Simulation summary

LaKTe2 (No. 166) by SCAN -> density 4.61 g/cm³
BiSi2O4 (No. 5) by r2SCAN+rVV10 -> density 4.51 g/cm³, energy above competing phases 71 meV/atom, cohesive energy 5.92 eV/atom, states at Fermi level 0.04 per eV per atom
IrSbTe4 (No. 14) by r2SCAN+rVV10 -> density 7.89 g/cm³, energy above competing phases 65 meV/atom, cohesive energy 3.58 eV/atom
RuSi2O7 (No. 87) by r2SCAN+rVV10 -> density 3.29 g/cm³, energy above competing phases 206 meV/atom, cohesive energy 5.63 eV/atom
HfZr2C (Cm), no spin by r²SCAN -> density 8.36 g/cm³, cohesive energy 6.88 eV/atom, states at Fermi level 0.453 per eV per atom
Cr2La2B3 (No. 8) by r²SCAN -> density 5.55 g/cm³, energy above competing phases 92 meV/atom, cohesive energy 5.03 eV/atom, states at Fermi level 0.53 per eV per atom
Sn2Cr2Ti4Ge3 (No. 72) by r²SCAN -> density 6.78 g/cm³, energy above competing phases 87 meV/atom, cohesive energy 4.37 eV/atom, states at Fermi level 0.52 per eV per atom
DyK3F6 (No. 225) by r²SCAN -> density 3.28 g/cm³, energy above competing phases 108 meV/atom
rock-salt InAs (No. 225), spin polarization neglected by r2SCAN+rVV10 -> density 6.96 g/cm³, cohesive energy 3.02 eV/atom, states at Fermi level 0.57 per eV per atom; vs observed: InAs (sphalerite, F-43m): density 5.66 g/cm³; InAs (zinc blende, F-43m): cohesive energy 549 kJ/mol
Sr2WO4S (P-1) by r²SCAN -> density 5.16 g/cm³, cohesive energy 5.93 eV/atom
Zn9Cu6Te2 (No. 115) by r2SCAN+rVV10 -> density 7.57 g/cm³, energy above competing phases 137 meV/atom, cohesive energy 2.72 eV/atom, states at Fermi level 0.25 per eV per atom
SbBF8 (No. 63) by r2SCAN+rVV10 -> density 3.69 g/cm³, energy above competing phases 37 meV/atom, cohesive energy 4.25 eV/atom
TcCr2O6 (No. 162) by r2SCANh -> density 5.67 g/cm³, energy above competing phases 76 meV/atom
Ti2Au5As2 (Pmc21) by r2SCAN+rVV10 -> density 12.97 g/cm³, energy above competing phases 71 meV/atom, cohesive energy 4.30 eV/atom, states at Fermi level 0.51 per eV per atom
AlMn9Nb3Sc2 (No. 5) by r²SCAN -> density 6.35 g/cm³, energy above competing phases 26 meV/atom, cohesive energy 4.12 eV/atom, states at Fermi level 0.68 per eV per atom
TiCaC (No. 129) by r²SCAN -> density 3.19 g/cm³, energy above competing phases 280 meV/atom, cohesive energy 5.17 eV/atom, states at Fermi level 0.42 per eV per atom
La2ZrO5 (Pnma) by r²SCAN -> density 6.93 g/cm³, energy above competing phases 57 meV/atom, cohesive energy 7.18 eV/atom
Rb7Li5Cd3Mn2Fe2S14 (Cm) by r2SCAN+rVV10 -> density 3.54 g/cm³, energy above competing phases 27 meV/atom, cohesive energy 3.58 eV/atom
Hf2CoSe6 (No. 162) by r2SCAN+rVV10 -> density 7.08 g/cm³, energy above competing phases 133 meV/atom, cohesive energy 4.86 eV/atom, states at Fermi level 0.45 per eV per atom
MoMg3N4 (No. 1) by r²SCAN -> density 4.57 g/cm³, cohesive energy 4.64 eV/atom
WIn2O3 (No. 2) by r²SCAN -> density 7.87 g/cm³, cohesive energy 5.09 eV/atom, states at Fermi level 0.06 per eV per atom
Be2GeON2 (No. 36) by r²SCAN -> density 4.38 g/cm³, energy above competing phases 44 meV/atom, cohesive energy 5.44 eV/atom
VTa3 (No. 166) by r²SCAN -> density 14.31 g/cm³, energy above competing phases 100 meV/atom, cohesive energy 7.09 eV/atom, states at Fermi level 0.86 per eV per atom
RuTi2O (No. 194) by r²SCAN -> density 7.17 g/cm³, cohesive energy 6.15 eV/atom, states at Fermi level 0.798 per eV per atom